otherwise H-covered Si(001)-2×1 with rebonded SB steps, reaction Ge2H6(g) → Ge2H5* + H* (dissociative adsorption) at two neighbouring rebonded atoms at a step's foot (bare Si and bare Si), 4.73 nm² cell by r2SCAN+rVV10 (remark: the saddle may be that of another motion) -> zero-point vibrational contribution to the activation energy out of the adsorbed precursor state -0.01 eV, ZPE contribution to the saddle-point energy relative to the separated reactants -0.02 eV